| compound | theory | energy of the lowest X or L valley above the Γ valley [eV] |
|---|---|---|
| AlIn3Sb4 at −2% strain | HSE with spin-orbit coupling, exact exchange interpolated by composition | 0.248 |